Relaxed structures from a DFT study of Rh on Al's site in Al4Sb3As (P-43m)

They can include metastable forms and reference structures, such as a clean host or a free molecule. Learned potentials proposed many of the starting structures, and made any amorphous part.

A periodic cell (Al23As6RhSb18, charge -2, net moment 2 μB), relaxed in DD-RSH-CAM with forces of up to 0.11 eV/Å left:
48
Lattice="-6.0351 -6.0351 6.0351 -6.0351 6.0351 6.0351 -6.0351 0 -12.0703" pbc="T T T"
Sb -9.037 0.005 -9.044
Al -7.448 1.541 -7.538
Al -10.548 -1.476 -7.423
As -6.05 0.028 -6.072
As -12.058 -0.008 -6.021
Sb -9.049 3.05 -6.031
Sb -9.12 -3.082 -5.896
Rh -10.678 -4.799 -4.668
Al -7.499 -1.45 -4.645
Al -10.612 1.474 -4.582
Al -4.603 1.462 -4.635
Al -13.456 -1.484 -4.513
Sb -11.92 -3.091 -3.099
Sb -3.056 0.001 -3.072
Sb -6.056 -3.003 -3.014
Sb -15.05 0 -2.979
Sb -9.049 -0.008 -3.021
Sb -12.065 3.048 -3.018
Al -10.67 -1.454 -1.47
Al -4.58 -1.462 -1.462
Al -7.49 1.457 -1.462
Al -10.578 4.649 -1.488
Al -13.542 1.536 -1.393
Sb -9.042 -2.989 -0.011
As -12.079 0.023 0.01
As -6.033 -0.002 -0.013
Sb -9.072 3.015 -0.007
Al -1.451 -1.439 1.412
Al -4.566 1.432 1.436
Al -7.487 4.562 1.449
Al -7.472 -1.453 1.459
Al -13.556 -1.385 1.499
Al -10.632 1.456 1.464
Sb -12.068 -3.009 3.004
Sb -6.016 -3 3.044
Sb -9.047 0.003 3.031
Sb -15.069 0.123 3.04
Sb -6.023 2.989 3
Al -7.521 -4.605 4.54
Al -10.612 -1.463 4.604
Al -13.484 1.428 4.632
Al -7.469 1.448 4.606
Al -4.623 4.598 4.587
As -6.153 5.992 5.923
Sb -9.023 -3.011 6.048
Sb -9.074 2.993 6.05
As -12.039 -0.013 6.082
Al -10.602 1.43 7.535

A periodic cell (Al23As6RhSb18, charge -4), relaxed in DD-RSH-CAM:
48
Lattice="-6.0351 -6.0351 6.0351 -6.0351 6.0351 6.0351 -6.0351 0 -12.0703" pbc="T T T"
Sb -8.993 0.024 -9.106
Al -7.421 1.559 -7.568
Al -10.506 -1.447 -7.47
As -6.035 0.034 -6.093
As -12.059 -0.021 -6.039
Sb -9.051 3.021 -6.039
Sb -9.188 -3.089 -5.921
Rh -10.706 -4.633 -4.653
Al -7.522 -1.466 -4.719
Al -4.582 1.436 -4.639
Al -10.629 1.477 -4.593
Al -13.471 -1.466 -4.494
Sb -11.933 -3.071 -3.115
Sb -6.12 -3.016 -3.016
Sb -15.085 0.016 -2.975
Sb -9.072 -0.048 -3.041
Sb -3.019 -0.002 -3.05
Sb -12.075 3.028 -3.013
Sb -6.04 2.988 -3.039
Al -4.583 -1.498 -1.488
Al -10.749 -1.435 -1.457
Al -7.509 1.413 -1.475
Al -10.565 4.635 -1.506
Al -13.584 1.559 -1.371
Sb -9.063 -3.006 -0.057
As -18.042 0.012 0.011
As -12.129 0.04 0.046
As -6.035 -0.035 -0.03
Sb -9.086 2.971 -0.002
Al -7.495 -1.486 1.442
Al -4.554 1.422 1.397
Al -7.495 4.521 1.446
Al -13.607 -1.394 1.53
Al -10.67 1.454 1.484
Sb -15.217 0.128 2.925
Sb -9.068 -0.018 3.023
Sb -6.009 2.96 2.986
Sb -6.024 -2.998 3.05
Al -7.416 -4.663 4.623
Al -10.621 -1.499 4.602
Al -13.576 1.33 4.555
Al -7.475 1.431 4.598
Al -4.632 4.591 4.61
Sb -8.996 -3.025 6.032
As -12.065 -0.043 6.064
Sb -9.078 2.975 6.053
Al -7.416 4.606 7.404
Al -10.641 1.416 7.525

A periodic cell (Al23As6RhSb18, charge -3, net moment 1 μB), relaxed in DD-RSH-CAM:
48
Lattice="-6.0351 -6.0351 6.0351 -6.0351 6.0351 6.0351 -6.0351 0 -12.0703" pbc="T T T"
Sb -9.02 0.016 -9.054
Al -7.457 1.553 -7.511
Al -10.515 -1.479 -7.425
As -6.034 0.041 -6.065
As -12.05 -0.022 -6.017
Sb -9.057 3.048 -6.012
Sb -9.104 -3.098 -5.905
Rh -10.768 -4.601 -4.671
Al -7.496 -1.452 -4.672
Al -10.62 1.478 -4.577
Al -4.582 1.466 -4.623
Al -13.462 -1.478 -4.488
Sb -11.961 -3.056 -3.024
Sb -6.076 -2.995 -3
Sb -15.063 0.019 -2.978
Sb -9.059 -0.028 -3.026
Sb -3.026 0.007 -3.048
Sb -12.061 3.05 -3.02
Al -4.57 -1.47 -1.461
Al -7.501 1.446 -1.469
Al -10.574 4.678 -1.515
Al -10.697 -1.427 -1.43
Al -13.536 1.555 -1.393
Sb -9.035 -2.99 -0.022
As -6.033 -0.009 -0.018
As -12.091 0.051 0.043
Sb -9.081 3.022 -0.018
Al -4.56 1.426 1.426
Al -7.487 4.548 1.448
Al -7.473 -1.459 1.463
Al -13.583 -1.363 1.52
Al -10.642 1.481 1.478
Sb -15.181 0.174 2.929
Sb -12.074 -3.011 3.003
Sb -9.053 0.005 3.032
Sb -6.015 2.976 2.996
Sb -6.015 -2.998 3.058
Al -7.453 -4.642 4.6
Al -10.611 -1.475 4.608
Al -13.544 1.382 4.572
Al -7.463 1.439 4.614
Al -4.616 4.595 4.592
Sb -9.003 -3.019 6.048
As -6.036 6.004 5.995
As -12.06 -0.015 6.062
Sb -9.065 2.991 6.062
Al -7.451 4.618 7.437
Al -10.622 1.43 7.527

A periodic cell (Al23As6RhSb18, net moment 2 μB), relaxed in DD-RSH-CAM:
48
Lattice="-6.0351 -6.0351 6.0351 -6.0351 6.0351 6.0351 -6.0351 0 -12.0703" pbc="T T T"
Sb -9.059 -0.04 -9.011
Al -7.509 1.455 -7.462
Al -10.614 -1.52 -7.413
Sb -9.009 -3.132 -5.96
As -12.06 -0.021 -6.015
As -6.06 0.011 -6.025
Sb -9.072 3.039 -6.033
Rh -10.674 -4.617 -4.643
Al -13.469 -1.512 -4.567
Al -7.475 -1.469 -4.575
Al -10.615 1.452 -4.58
Al -4.611 1.474 -4.588
Sb -12.008 -3.111 -2.991
Sb -15.06 -0.035 -3.019
Sb -9.049 -0.012 -3.019
Sb -3.041 0.009 -3.039
Sb -12.071 3.037 -3.034
Al -13.486 1.436 -1.469
Al -7.486 1.462 -1.462
Al -10.659 4.668 -1.501
Al -10.605 -1.472 -1.446
Al -4.57 -1.444 -1.438
Sb -9.062 3.074 -0.057
Sb -9.036 -3.008 0.025
As -12.037 0.009 -0.017
As -6.034 0.008 -0.007
As -0.025 -0.005 -0.031
Al -13.545 -1.385 1.411
Al -1.459 -1.44 1.436
Al -10.601 1.477 1.427
Al -7.492 4.591 1.443
Al -7.46 -1.443 1.465
Al -4.579 1.426 1.464
Sb -12.105 -2.968 3.004
Sb -6.025 -3.034 3.031
Sb -9.044 0.015 3.014
Sb -15.113 0.159 2.96
Sb -12.039 3.027 3.025
Sb -6.042 3.007 3.003
Al -7.504 -4.598 4.571
Al -10.614 -1.447 4.588
Al -7.471 1.444 4.601
Al -13.489 1.49 4.609
Al -4.609 4.59 4.576
Sb -9.05 -3.029 6.04
As -12.069 -0.001 6.037
Sb -9.054 3.004 6.048
Al -10.606 1.431 7.497

A periodic cell (Al23As6RhSb18, charge -1, net moment 3 μB), relaxed in DD-RSH-CAM:
48
Lattice="-6.0351 -6.0351 6.0351 -6.0351 6.0351 6.0351 -6.0351 0 -12.0703" pbc="T T T"
Sb -9.039 0.008 -9.053
Al -10.591 -1.445 -7.461
Al -7.464 1.49 -7.501
Sb -9.073 -3.024 -5.989
As -12.067 0.008 -6.028
As -6.033 0.02 -6.045
Sb -9.05 3.029 -6.034
Rh -10.652 -4.617 -4.621
Al -13.494 -1.449 -4.551
Al -7.49 -1.439 -4.609
Al -10.617 1.467 -4.58
Al -4.588 1.463 -4.599
Sb -12.018 -3.027 -3.038
Sb -6.05 -3.003 -3.011
Sb -15.084 0.006 -2.999
Sb -9.05 0.002 -3.013
Sb -3.027 0.01 -3.029
Sb -12.073 3.029 -3.015
Al -10.609 4.612 -1.463
Al -4.582 -1.451 -1.45
Al -10.643 -1.438 -1.447
Al -13.533 1.489 -1.424
Al -7.486 1.46 -1.448
Sb -9.047 -3.001 -0.005
As -12.079 0.018 0.013
As -6.033 0.004 -0.002
Sb -9.062 3.024 0.004
Al -4.57 1.449 1.441
Al -13.54 -1.421 1.471
Al -7.478 -1.449 1.457
Al -10.631 1.461 1.461
Al -7.487 4.583 1.453
Sb -12.071 -3.008 3.016
Sb -6.032 -3.006 3.04
Sb -15.11 0.047 3.006
Sb -9.053 0.006 3.024
Sb -6.028 3.007 3.006
Al -7.48 -4.606 4.591
Al -10.617 -1.451 4.598
Al -13.527 1.437 4.587
Al -7.48 1.457 4.595
Al -4.604 4.589 4.593
Sb -9.032 -3.007 6.04
As -12.069 0.001 6.048
Sb -9.065 3.008 6.048
As -6.049 6.022 6.019
Al -10.627 1.446 7.507
Al -7.48 4.59 7.466

A periodic cell (Al23As6RhSb18, charge -1, net moment 3 μB), relaxed in HSE06:
48
Lattice="-6.0351 -6.0351 6.0351 -6.0351 6.0351 6.0351 -6.0351 0 -12.0703" pbc="T T T"
Sb -9.041 0.007 -9.051
Al -10.592 -1.451 -7.458
Al -7.461 1.489 -7.508
Sb -9.085 -3.034 -5.977
As -12.065 0.008 -6.027
As -6.034 0.019 -6.044
Sb -9.046 3.027 -6.035
Rh -10.653 -4.615 -4.621
Al -13.491 -1.454 -4.552
Al -7.494 -1.441 -4.608
Al -10.616 1.47 -4.579
Al -4.586 1.46 -4.595
Sb -12.006 -3.038 -3.05
Sb -6.05 -3.006 -3.012
Sb -15.081 0.004 -3
Sb -9.053 0.004 -3.015
Sb -3.02 0.012 -3.025
Sb -12.074 3.027 -3.011
Al -4.582 -1.451 -1.454
Al -10.641 -1.442 -1.45
Al -7.488 1.458 -1.452
Al -10.61 4.618 -1.47
Al -13.54 1.488 -1.42
Sb -9.048 -3.004 -0.002
As -12.077 0.017 0.011
As -6.031 0.005 -0.002
Sb -9.065 3.023 -0.001
Al -4.572 1.45 1.447
Al -13.545 -1.416 1.47
Al -7.48 -1.448 1.458
Al -10.63 1.46 1.461
Al -7.489 4.581 1.452
Sb -12.072 -3.006 3.014
Sb -6.029 -3.008 3.034
Sb -9.054 0.007 3.025
Sb -15.123 0.061 2.992
Sb -6.028 3.012 3.012
Al -7.474 -4.6 4.596
Al -10.617 -1.451 4.598
Al -13.532 1.436 4.582
Al -7.48 1.456 4.595
Al -4.598 4.594 4.598
Sb -9.036 -3.01 6.042
As -12.071 0.004 6.048
Sb -9.062 3.013 6.047
As -6.045 6.026 6.025
Al -10.621 1.446 7.506
Al -7.475 4.594 7.472
